DFT results

Compound  Case  Functional  Remark  Result
amorphous In-Ga-Zn oxide (In:Ga:Zn = 1:4:1)  Ga atom (with a share of the trapped electrons; neighbours O at 1.89, 1.94 and 1.95 Å; nearest metal Ga at 2.60 Å; 2.54 Å from the defect) at interstitial H (charge -1; as a hydroxyl; nearest metals Ga at 2.4 Å, Ga at 2.4 Å, Ga at 2.5 Å, In at 2.6 Å and Ga at 2.8 Å)  r2SCAN  such values missed their lab check; a learned potential made the glass; metals trap two of the electrons, and in HSE06 such forms are almost never as stable as charge +1; includes a lasting rearrangement of the glass  ⁷¹Ga NMR quadrupolar coupling parameter C_Q 34.3 MHz; η<sub>Q</sub> 0.42
amorphous Ga-Zn oxide (Ga:Zn = 2:1)  Ga atom (bonded to 4 O; 2.96 Å from the defect) at interstitial H (charge -1; as a hydroxyl; nearest metals Ga at 2.5 Å, Zn at 2.6 Å, Ga at 2.7 Å, Zn at 2.7 Å and Zn at 2.9 Å)  HSE06 on r²SCAN geometries  such values missed their lab check; a learned potential made the glass; metals trap two of the electrons; includes a lasting rearrangement of the glass  ⁷¹Ga NMR quadrupolar coupling parameter C_Q 21.8 MHz
amorphous In-Ga-Zn-O (In:Ga:Zn = 2:3:1)  Ga atom (bonded to 5 O; 3.68 Å from the defect) at an O vacancy holding one H (charge +1; as H on metal; the missing O was bonded to 1 In, 2 Ga and 1 Zn; nearest metals Ga at 2.0 Å, Zn at 2.1 Å, In at 2.3 Å, Ga at 2.4 Å and Ga at 3.4 Å)  HSE06 on r²SCAN geometries  such values missed their lab check; a learned potential made the glass; includes a lasting rearrangement of the glass  ⁷¹Ga NMR quadrupolar coupling parameter C_Q 12.6 MHz
amorphous oxide of Ga and Zn in the atomic ratio 5:1  Ga atom (neighbours O at 1.88, 1.89, 1.93 and 1.98 Å; H at 1.68 Å; nearest metal Ga at 2.78 Å; 1.68 Å from the defect) at interstitial H (charge -1; as H on metal; nearest metals Ga at 1.7 Å, Ga at 1.8 Å, Ga at 2.8 Å, Ga at 3.0 Å and Ga at 3.6 Å)  HSE06 on r²SCAN geometries  such values missed their lab check; a learned potential made the glass; usually not the lowest form at this charge; includes a lasting rearrangement of the glass  ⁷¹Ga NMR quadrupolar coupling parameter C_Q 24.4 MHz; η<sub>Q</sub> 0.09
amorphous In-Ga oxide (In:Ga = 1:5)  Ga atom (bonded to 4 O; 2.73 Å from the defect) at an O vacancy holding one H (charge +1; as H on metal; the missing O was bonded to 1 In and 2 Ga; nearest metals Ga at 1.6 Å, In at 2.3 Å, Ga at 2.7 Å, Ga at 2.9 Å and Ga at 3.2 Å)  LAK on r²SCAN geometries  such values missed their lab check; a learned potential made the glass; includes a lasting rearrangement of the glass  ⁷¹Ga NMR quadrupolar coupling parameter C_Q 16.6 MHz
amorphous oxide of In and Ga in the atomic ratio 1:1  Ga atom (bonded to 5 O at 1.87 to 2.02 Å), defect-free, quenched sample 8  HSE06 on r²SCAN geometries  such values missed their lab check; a learned potential made the glass  ⁷¹Ga NMR quadrupolar coupling parameter C_Q 16.1 MHz
amorphous oxide of In and Ga in the atomic ratio 2:1  Ga atom (neighbours O at 1.80, 1.86, 1.88 and 1.89 Å; nearest metal In at 2.98 Å; 2.52 Å from the defect) at an O vacancy (charge +2; the missing O was bonded to 3 Ga; nearest metals Ga at 2.2 Å, Ga at 2.5 Å, Ga at 2.6 Å, Ga at 2.8 Å and Ga at 3.1 Å)  r2SCAN  such values missed their lab check; a learned potential made the glass; the structure isn't a minimum in HSE06  ⁷¹Ga NMR quadrupolar coupling parameter C_Q 22.9 MHz; η<sub>Q</sub> 0.65
amorphous In-Ga-Zn-O (In:Ga:Zn = 1:2:1)  Ga atom (bonded to 4 O; 3.06 Å from the defect) at interstitial H (charge -1; as a hydroxyl; nearest metals Zn at 2.5 Å, Ga at 2.5 Å, Ga at 2.6 Å, Zn at 2.9 Å and Ga at 3.1 Å)  r2SCAN  such values missed their lab check; a learned potential made the glass; it may ionize in a larger cell; metals trap two of the electrons, and in HSE06 such forms are almost never as stable as charge +1; includes a lasting rearrangement of the glass  ⁷¹Ga NMR quadrupolar coupling parameter C_Q -8.0 MHz; η<sub>Q</sub> 0.49
amorphous In-Ga-Zn-O (In:Ga:Zn = 3:2:1)  Ga atom (bonded to 4 O; 3.13 Å from the defect) at an O vacancy holding one H (charge -1; as H on metal; the missing O was bonded to 1 In, 1 Ga and 1 Zn; nearest metals In at 1.7 Å, Ga at 1.8 Å, Ga at 2.7 Å, Ga at 3.1 Å and In at 3.7 Å)  LAK on r²SCAN geometries  such values missed their lab check; a learned potential made the glass; metals trap two of the electrons, and in HSE06 such forms are almost never as stable as charge +1; includes a lasting rearrangement of the glass  ⁷¹Ga NMR quadrupolar coupling parameter C_Q 19.0 MHz
amorphous oxide of Ga and Zn in the atomic ratio 1:2  Ga atom (neighbours O at 1.80, 1.86 and 1.89 Å; H at 1.61 Å; nearest metal Zn at 2.52 Å; 1.61 Å from the defect) at an O vacancy holding one H (charge +1; as H on metal; the missing O was bonded to 2 Ga and 1 Zn; nearest metals Ga at 2.1 Å, Zn at 2.3 Å, Ga at 2.4 Å, Ga at 3.0 Å and Zn at 3.2 Å)  HSE06 on r²SCAN geometries  such values missed their lab check; a learned potential made the glass; includes a lasting rearrangement of the glass  ⁷¹Ga NMR quadrupolar coupling parameter C_Q 20.3 MHz; η<sub>Q</sub> 0.69
amorphous oxide of In and Ga in the atomic ratio 1:2  Ga atom (bonded to 4 O; 3.56 Å from the defect) at interstitial H (charge +1; as a hydroxyl; nearest metals Ga at 2.6 Å, Ga at 2.6 Å, Ga at 2.7 Å, Ga at 3.1 Å and In at 3.3 Å)  HSE06 on r²SCAN geometries  such values missed their lab check; a learned potential made the glass; includes a lasting rearrangement of the glass  ⁷¹Ga NMR quadrupolar coupling parameter C_Q -13.1 MHz
Ga<sub>2</sub>O<sub>3</sub> with an amorphous structure  Ga atom (bonded to 4 O at 1.84 to 1.89 Å), defect-free, quenched sample 8  r2SCAN  such values missed their lab check; a learned potential made the glass  ⁷¹Ga NMR quadrupolar coupling parameter C_Q 9.8 MHz; η<sub>Q</sub> 0.25